{"formula": "adsorbate-free W(110) against non-crystalline Si3N4 with 4.3 NH2 and 4.3 NH per square nanometre", "case": "initial uptake of tetrakis(ethylmethylamido)hafnium after the inhibitor acetic acid (100 Pa; a full layer wherever it stays), precursor at 10 Pa", "xc": "transition-state theory on rev-vdW-DF2//r2SCAN+rVV10 (no better than guessing on published processes)", "remark": "this method missed its lab check on sticking probabilities; first steps on ideal surfaces, not a film's selectivity; one patch of a glass that a learned potential made; the slab has a lower form; this approach missed its lab check on selectivity; uptake on Si3N4 may be too low; uptake on W(110) is rough", "log10 of the relative uptake rate on W(110) versus Si3N4 at 150 °C": -24.2, "log10 of the relative uptake rate on W(110) versus Si3N4 at 250 °C": -19.7, "log10 of the relative uptake rate on W(110) versus Si3N4 at 350 °C": -16.6}